Calculated properties

When W$_{4}$Mo$_{3}$ (space group I4/mmm) (-1% uniaxial strain along [110]) is calculated with r²SCAN, the mean transverse strain is 0.305 %.
When niobium tetratelluride (NbTe$_{4}$) (space group P4/mcc) (+1.5% uniaxial strain along [001]) is calculated with r²SCAN, the mean transverse strain is -0.275 %.
When Sc3Sb2Te (space group P63/mmc) (+1% uniaxial strain along [1-100]) is calculated with r²SCAN, the mean transverse strain is -0.283 %.
When Ti$_{8}$Ge (space group I4/mmm) (-1% uniaxial strain along [110]) is calculated with r²SCAN, the mean transverse strain is 0.402 %.
When InSbSSe$_{2}$ (space group P3m1) (+0.5% uniaxial strain along [11-20]) is calculated with r2SCAN+D3(BJ), the mean transverse strain is -0.165 %.
We ran r²SCAN on Sn$_{2}$GePb (space group I$\bar{4}$2d) (-0.75% uniaxial strain along [001]) and found that its mean transverse strain is 0.248 %.
When Bi2Si3O9 (space group P63/m) (+1.2% uniaxial strain along [1-100]) is calculated with r²SCAN, the mean transverse strain is -0.252 %.
When ilmenite-type CuVO3 (space group R-3) (+3% uniaxial strain along [0001]) is calculated with r²SCAN, the mean transverse strain is -0.652 %.